Simulation summary

| Formula | Space group | System | Theory | Remark | Result |
|---|---|---|---|---|---|
| fluorinated α-Al2O3(0001), θ(F) = 10.2 nm⁻² | - | reaction Al(acnac)* + 2 F* → Al vacancy + AlF2(acnac)(g) (acnac = 4-iminopent-2-en-2-olate) at a top Al atom (originally bonded to 3 F and 3 O), in a rebuilt form of the surface, 1.37 nm² cell | RPBE//r2SCAN+rVV10 | not checked against measurements; the surface has many rebuilt forms, and lower ones may exist | desorption energy of the volatile etch product 2.93 eV |
| Si(CH3)2(OH)–OSiH3 + H2PO4⁻(aq) (Si–O cleavage, low-k SiCOH cluster model) | - | 3 further explicit waters, etchant at 1 mol/L, an alternative to the lowest path found, direct path with no adduct | ωB97M-V/SMD//B3LYP-D4 | this method missed its lab check | Gibbs free energy of activation ΔG‡ at 25 °C for the greatest climb from the reactants or any previously reached minimum 99.9 kJ/mol |
| ferroelectric orthorhombic HfO2 | - | Ta_Hf–H_i center, charge 0, C1 symmetry, local vibrational mode: the 3rd highest of 3 | r²SCAN | - | Δω_harm (H→D at the defect) -323.3 cm⁻¹; harmonic H/D frequency ratio with the defect's H replaced by D 1.362 |
| reaction Ru(cymene)(chd)* + O* → Ru(cyclo[CH2CHCHCHCHCH])(cymene)* + OH* on Ru(10-15) precovered with 5.9 O per nm² | - | 1.69 nm² cell, chd: 1,3-cyclohexadiene, cymene: p-cymene | harmonic transition-state theory on optB88-vdW//rev-vdW-DF2 | the same calculation in rev-vdW-DF2 missed its lab check on clean surfaces' barriers; the layer rearranges into a higher form than its reference, and a lower one may exist; an adsorbate's ring lies on the surface, and has nearly left its metal; an adsorbed state may be short-lived; it may split as it lands; the barrier may be far too high, as the path may not begin at the reactant's lowest pose; the search may have missed a lower arrangement of the layer; may be too fast, as any rise to the separated fragments isn't counted | log₁₀(k1/s⁻¹), forward step, per site with θ = 1 for each adsorbed reactant, T = 200 °C -2.7; log₁₀(k1/s⁻¹), forward step, per site with θ = 1 for each adsorbed reactant, T = 300 °C 0.1; log₁₀(k1/s⁻¹), forward step, per site with θ = 1 for each adsorbed reactant, T = 400 °C 2.0 |
| monolayer ZrSSe on monolayer HfSe2, S-Zr-Se from the bottom, in AbC BcA stacking | - | sites lettered from the bottom, anions in capitals, strained to a common lattice | HSE06 on r2SCAN+rVV10 geometries | not checked against measurements | valence band maximum at the Γ point with respect to the top-surface vacuum level -6.169 eV; layer 1 contribution to the VBM (layers counted from the bottom) 99 %; layer 2 contribution to the VBM (layers counted from the bottom) 1 %; EC(M) − E_vac,top -5.101 eV; contribution of layer 1 from the bottom to the conduction band minimum 36 %; contribution of layer 2 from the bottom to the conduction band minimum 64 % |
| cleavage of the SiF2-Si back bond (the Si-Si bond) by aqueous OH⁻ and N(CH3)4⁺ on an edge of a ten-atom Si cluster capped with H, representing a Si(100) face | - | 3 further explicit waters, etchant at 1 mol/L, its parts already together, associative path | ωB97M-V/SMD//B3LYP-D4 | this method missed its lab check | ΔE_elec of the reactant complex vs. separated reactants -33.8 kJ/mol; electronic energy of INT1 (adduct) relative to the isolated reactants -141.2 kJ/mol; second-transition-state electronic energy ΔE measured from the isolated reactants (Si–Si bond scission) -118.8 kJ/mol; ΔE_elec of INT2 (bond broken, new group on the center) vs. separated reactants -119.4 kJ/mol; E_elec(TS3, H transfer) − ΣE_elec(isolated reactants) -106.2 kJ/mol; E_elec(PC) rel. to isolated reactants -234.1 kJ/mol |
| hydroxyl-terminated wurtzite ZnO(0001) with bridging OH at a surface density of 5.6 nm⁻² | - | surface Zn atom (bonded to 3 O, and to C of the adsorbate; 1.0 Å below the adsorbate-free surface's top heavy atom) beside reacted GaEt3 (split into C4H10Ga (on O) and C2H5 (on Zn)), coverage 0.92 per nm² | HSE06 ΔSCF on r2SCAN+rVV10 geometries | its lab check passed, but had no case like this; the slab has an unscreened polarization field; the slab's own field lowers the top's lines by roughly 0.2 eV against the substrate's; its calibration, in a metal, may not carry over; other products may be lower | Zn 2p3/2 binding energy (referenced to the vacuum level of the adsorbate-free surface, calibrated to one measured line) 1023.89 eV |
| bixbyite Y2O3 | - | N_O–Si_Y center, charge +3, spin 1/2, on the Y site with 6 O at a mean 2.28 Å, about C1 symmetry, nucleus: Y with 6 O at 2.17 to 2.66 Å, 3.48 Å from the atom with the most spin | PBEsol on HSE06 geometries | the isotropic part lacks core polarization | isotropic part of the ⁸⁹Y hyperfine tensor -5.03 MHz; A_dip(⁸⁹Y) (A∥ = A_iso + 2A_dip) -1.04 MHz |
| O_i near the m-HfO2(001)/a-SiO2 interface | - | 0.1 Å into the monoclinic HfO2 from interface 1, bonded to 1 O at charge +2, bonded to 2 Si at charge -2, Fermi level at the VBM of monoclinic HfO2, against O2 molecules | HSE | one site in one model; includes a wider rearrangement of the stack; its depth differs with its charge; not checked against measurements | ΔEf, charge state -1 3.14 eV |
| clean Si(111)-2×2 with adatoms | - | band of the Si-B stretch of BH2 bonded to Si (one mode per cell) at the reacting site after the step BH3(g) → BH2* + H* (at an adatom and the nearest rest atom (bare Si and bare Si)), 1.5 nm² cell | rev-vdW-DF2 | the product may have lower forms | harmonic normal-mode frequency 641 cm⁻¹ |
| gallium nitride (GaN) | - | F_N–Fe_Ga center, charge +1, spin 2, about Cs symmetry, nucleus: N with 3 Ga at 1.91 to 1.94 Å and 1 Fe at 1.95 Å, 1.95 Å from the atom with the most spin | HSE | - | ¹⁴N HFC principal value Aii (lowest in magnitude) 1.36 MHz; nitrogen-14 hyperfine interaction tensor eigenvalue with the middle absolute value 1.90 MHz; ¹⁴N HFC tensor principal value of greatest magnitude 3.17 MHz; part of the ¹⁴N hyperfine constant a_iso due to core-electron spin polarization -0.87 MHz |
| indium phosphide (InP) | - | N_P–V_In center, charge -2, spin 1/2, about Cs symmetry, nucleus: P with 4 In at 2.56 to 2.58 Å, 4.06 Å from the atom with the most spin, mean of 2 alike | r2SCAN on HSE06 geometries | the isotropic part lacks core polarization | A_iso(³¹P) 42.0 MHz; anisotropic part of the ³¹P hyperfine tensor, (A∥ − a_iso)/2 15.5 MHz |
| near-interface Sn_Ga plus F in an a-Al2O3/a-InGaZnO4 stack | - | 2.5 Å into the amorphous InGaZnO4 from interface 1 | HSE | one site in one model; includes a wider rearrangement of the stack; not checked against measurements | binding energy (positive if bound) relative to interstitial F 6.3 Å into the amorphous InGaZnO4, Fermi level at the VBM of amorphous InGaZnO4 0.65 eV; Eb(F) referenced to F interstitial 6.3 Å inside a-InGaZnO4, bound > 0, EF = midgap of a-InGaZnO4 0.65 eV |
| amorphous In-Ga-Zn-O (In:Ga:Zn = 2:1:2) | - | Ga atom (bonded to 4 O; 3.86 Å from the defect) at interstitial H (charge -1; as a hydroxyl; nearest metals Ga at 2.3 Å, Zn at 2.4 Å, In at 2.9 Å, Zn at 3.1 Å and In at 3.3 Å) | LAK on r2SCAN geometries | such values missed their lab check; a learned potential made the glass; the structure isn't a minimum in HSE06; metals trap two of the electrons, and in HSE06 such forms are almost never as stable as charge +1; includes a lasting rearrangement of the glass | quadrupole interaction constant C_Q of the ⁷¹Ga nucleus -21.2 MHz |
| adsorbate-free W (110) facet | - | Si atom (in C8H21N2Si; bonded to 2 H and 2 N, and to 2 W of the surface) of reacted SiH2(NEt2)2 (split into C8H21N2Si (on W) and H (on W)), coverage 0.67 per nm² | RPBE ΔSCF on r2SCAN+rVV10 geometries | not checked against measurements; other products may be lower | core-level Si 2p3/2 binding-energy shift (relative to Si bonded to 2 H and 2 N in gaseous SiH2(NEt2)2, after adding the adsorbate-free surface's work function) -0.66 eV |
| α-quartz SiO2 | P3221 | C on O's site next to Ge on Si's site, in its lowest form at each charge | r²SCAN | the supercell may bias an open shell's anisotropy; not checked against measurements | P_min (q = 0), lowest principal value of the elastic dipole tensor Pij (P > 0 for expansion) -0.2 eV; P2 (q = 0), elastic dipole tensor eigenvalue with P1 ≤ P2 ≤ P3 (positive for expansion) 1.6 eV; maximum eigenvalue of the elastic dipole tensor Pij for q = 0 (positive = expansive) 8.4 eV |